Q: What does harmonic transition-state theory on optB88-vdW//rev-vdW-DF2 give for the reaction MoCp(CO)2(NO)* → MoCp(CO)(NO)* + CO* on Mo(321) precovered with 1.8 (Cp) per nm² (1.67 nm² surface supercell) (remark: the same calculation in rev-vdW-DF2 missed its lab check on clean surfaces' barriers; an adsorbed state may be short-lived; may be too fast, as any rise to the separated fragments isn't counted)?
A: The log10 of the rate constant of the forward reaction in s⁻¹ at 200 °C is 8.5, the log10 of the rate constant of the forward reaction in s⁻¹ at 300 °C is 9.3 and the log10 of the rate constant of the forward reaction in s⁻¹ at 400 °C is 9.8.